DFT results

r²SCAN run on Sc2InN3 [Pmmm], Cd substituting for In, 1 in 4 finished: theoretical maximum bandgap in the neighbourhood of the Fermi energy = 0.947 eV, theoretical energy gap between occupied and unoccupied states = 0.000 eV